Simulation summary

Calculations on BaPt2ScZn (I-4m2) with DFT-HSE06 yield a N(E) within ~0.2 eV of E_F of 0.454 states/eV per atom.

With DFT-r2SCAN, we obtain for Mo2IrZn (P4/mmm) a N(E) within ~0.2 eV of E_F of 0.839 states/eV per atom and an average Fermi velocity of 3.988 10⁵ m/s.

Calculations on PtCoSi (F-43m) with HSEsol yield a N(E) within ~0.2 eV of E_F of 0.294 states/eV per atom and an average Fermi velocity of 9.615 10⁵ m/s.

Calculations on MnNi5 (Cmmm) with DFT-HSE06 yield a N(E) within ~0.2 eV of E_F of 0.285 states/eV per atom, a spin polarization near E_F of -25.65 % and a largest atomic spin magnetic moment of 3.996 μ_B.

Calculations on MoNbSi4 (C2/m) with rev-vdW-DF2 yield a N(E) within ~0.2 eV of E_F of 0.285 states/eV per atom.

With rMS-RPBEl, we obtain for LaLuPS (R3m) a N(E) within ~0.2 eV of E_F of 0.330 states/eV per atom and an average Fermi velocity of 6.932 10⁵ m/s.

With GFN1-xTB (tight binding), we obtain for NbWSSe3 (P3m1) (at 4 GPa) a N(E) within ~0.2 eV of E_F of 0.788 states/eV per atom.

With revTPSS, we obtain for Ag2BiNi3 (P-6m2) (on the lattice of Ni3In2Bi) a N(E) within ~0.2 eV of E_F of 0.836 states/eV per atom.

Calculations on Al5IrNi2Ru2 (P4mm) (+3% uniaxial strain along [100], other dimensions held) with rVV10 yield a N(E) within ~0.2 eV of E_F of 0.433 states/eV per atom.

Calculations on CuMoRhW (Pmmm) with DFT-PBEsol yield a N(E) within ~0.2 eV of E_F of 0.937 states/eV per atom, an average Fermi velocity of 3.611 10⁵ m/s, a G_Hill of 98.23 GPa, a Young's modulus E in the Hill approximation of 262.9 GPa, a Drude plasma energy ħω_p averaged over directions of 5.970 eV and a ⟨ρλ⟩ (orientational average) of 6.652 10⁻¹⁶ Ω m².

With DFT-HSE06, we obtain for Hf3GeC (Cmcm) a N(E) within ~0.2 eV of E_F of 0.371 states/eV per atom.

Calculations on Mo4NbTi (P-3m1) with SCAN+rVV10 yield a N(E) within ~0.2 eV of E_F of 0.729 states/eV per atom.